At the r2SCAN+D3(BJ) level, monoclinic Sn₃ZrSe₈ in Cm, No. 8 shows a density of 5.681 g/cm³, a mean distance to the nearest neighbour of 2.699 Å, a lattice constant a of 25.70 Å, a lattice constant b of 3.809 Å, a lattice constant c of 6.651 Å and a β of the conventional cell of 104.4 °.

At the r2SCAN level, tetragonal Al₂Cu₂PtIrHf₂ in P4mm, No. 99 shows a density of 12.29 g/cm³ and a mean distance to the nearest neighbour of 2.608 Å.

At the r2SCAN level, rhombohedral ZrPbAl₂O₆ in R3, No. 146 (R3 order with 23% unlike pairs) shows a density of 6.601 g/cm³, a mean distance to the nearest neighbour of 1.992 Å, a lattice constant a of 5.326 Å and a lattice constant c of 27.55 Å.

At the PBEsol level, tetragonal CoFeTi₂ in P4/mmm, No. 123 shows a density of 6.995 g/cm³, a mean distance to the nearest neighbour of 2.529 Å, a lattice constant a of 2.924 Å, a lattice constant c of 5.846 Å and a mean distance from the Co site to its 14 nearest neighbours of 2.704 Å.